First-principles data

## NdB3O6 (neodymium metaborate) (space group C2/c), (010) surface, d_slab = 8.0 Å
DFT-PBEsol results
remark: doubtful: the cell's symmetry or starting geometry may have kept it from a lower structure
specific surface energy: 1.94 J/m^2

## intermetallic ZrNiGa (space group P-62m), (10-10) surface, d_slab = 17.7 Å
DFT-HSE06 results
remark: doubtful: it includes the strain energy of another functional's geometry
specific surface energy: 2.28 J/m^2

## intermetallic TaPd2Cu (space group P4/mmm), (110) surface, d_slab = 6.0 Å
MACE-MPA-0 (machine-learned potential) results
specific surface energy: 1.79 J/m^2

## Nb4B2SnAs (space group P-6m2), (11-20) surface, 8.3 Å film
DFT-r2SCAN results
specific surface energy: 2.52 J/m^2

## SnGe4Te5 (space group Cm), (010) surface, d_slab = 4.2 Å
DFT-PBEsol results
specific surface energy: 0.29 J/m^2

## Cd3Mg2Se2Te3 (space group Imm2), (010) surface, d_slab = 6.7 Å
DFT-HSE06 results
specific surface energy: 0.33 J/m^2

## intermetallic CrCo3 (space group Pm-3m), (111) surface, d_slab = 6.0 Å
DFT-PBEsol results
remark: doubtful
specific surface energy: 2.83 J/m^2

## CsAsH2 (space group Cm), (010) surface, 8.9 Å film
SCAN+rVV10 results
remark: doubtful: it includes the strain energy of another functional's geometry
specific surface energy: 0.20 J/m^2

## calcium zinc arsenide CaZnAs (space group C2/m), (001) surface, d_slab = 12.7 Å
HISS results
remark: doubtful: it includes the strain energy of another functional's geometry
specific surface energy: 0.47 J/m^2

## Ta3WMo2 (space group P4/mmm), (101) surface, 9.1 Å film
vdW-DF results
remark: doubtful: it includes the strain energy of another functional's geometry
specific surface energy: 3.10 J/m^2

## lanthanum scandium nickel sulfide LaScNiS3 (space group P21/m), (010) surface, d_slab = 7.5 Å
DFT-PBEsol results
specific surface energy: 1.02 J/m^2

## vanadium gallium carbide V2GaC (space group R-3m), (11-20) surface, d_slab = 4.4 Å
DFT-r2SCAN results
specific surface energy: 2.53 J/m^2

## LaZrNbN3 (space group P21/m), (010) surface, 9.9 Å film
DFT-HSE06 results
remark: doubtful: it includes the strain energy of another functional's geometry
specific surface energy: 1.88 J/m^2

## ScS (scandium monosulphide) (space group P63/mmc), (11-20) surface, d_slab = 9.0 Å
PET-MAD-S 1.6 (machine-learned potential) results
specific surface energy: 1.22 J/m^2

## Zn3Cd2S2Se3 (space group R3m), (11-20) surface, d_slab = 4.0 Å
r2SCAN+D4 results
specific surface energy: 0.41 J/m^2

## titanium tantalum telluride TiTa2Te4 (space group C2/m), (110) surface, d_slab = 3.5 Å
DFT-r2SCAN results
remark: doubtful: it includes the strain energy of another functional's geometry
specific surface energy: 0.65 J/m^2

## LiZnPO4 (lithium zinc orthophosphate) (space group I-4), (100) surface, d_slab = 7.1 Å
DFT-r2SCAN results
remark: doubtful: the cell isn't fully relaxed
specific surface energy: 0.75 J/m^2

## Sc6AsS5 (space group C2/m), (010) surface, d_slab = 5.5 Å
DFT-PBEsol results
specific surface energy: 1.18 J/m^2

## Sc4Te4Se (space group C2/m), (110) surface, d_slab = 3.8 Å
HISS results
remark: doubtful: it includes the strain energy of another functional's geometry
specific surface energy: 0.61 J/m^2

## intermetallic Pt3Ag2 (space group R-3m), (10-11) surface, d_slab = 4.8 Å
EAM (force field) results
specific surface energy: 1.87 J/m^2

## Ti2Pd2Ag (space group P4/mbm), (100) surface, 11.1 Å film
DFT-HSE06 results
remark: doubtful: it includes the strain energy of another functional's geometry
specific surface energy: 1.96 J/m^2

## Mg6S5Se (space group C2/m), (010) surface, d_slab = 5.5 Å
SCAN+rVV10 results
specific surface energy: 1.33 J/m^2

## VCu2 (space group I4/mmm), (001) surface, 11.3 Å film
r2SCAN+D3(BJ)-ATM results
specific surface energy: 2.18 J/m^2

## intermetallic SrAu2Zn2 (space group P4/nmm), (100) surface, d_slab = 9.0 Å
DFT-r2SCAN results
specific surface energy: 0.80 J/m^2

## calcium zirconium tin sulfide Ca2ZrSnS6 (space group P21/c), (010) surface, d_slab = 3.5 Å
DFT-PBEsol results
specific surface energy: 0.75 J/m^2

## intermetallic TiRuFeAl (space group F-43m), (110) surface, d_slab = 8.4 Å
BEEF-vdW results
remark: doubtful: it includes the strain energy of another functional's geometry
specific surface energy: 2.37 J/m^2

## MgRhNiIn (space group F-43m), (110) surface, 8.8 Å film
r2SCAN+rVV10 results
specific surface energy: 1.60 J/m^2

## Au3Ge2 (space group P-1), (100) surface, 19.5 Å film
DFT-HSE06 results
remark: doubtful: it includes the strain energy of another functional's geometry
specific surface energy: 0.55 J/m^2

## barium iridium oxide Ba2Ir3O8 (space group C2/m), (110) surface, d_slab = 16.7 Å
MACE-MPA-0 (machine-learned potential) results
specific surface energy: 0.73 J/m^2

## Au3Cu (space group Pmmm), (110) surface, 6.1 Å film
EAM (force field) results
specific surface energy: 1.30 J/m^2

## Pb3S2Te (space group C2/c), (010) surface, d_slab = 6.5 Å
MACE-MPA-0 (machine-learned potential) results
specific surface energy: 0.32 J/m^2

## GaAl2P2Sb (space group I-4m2), (100) surface, 8.0 Å film
PET-OMat-S (machine-learned potential) results
specific surface energy: 0.63 J/m^2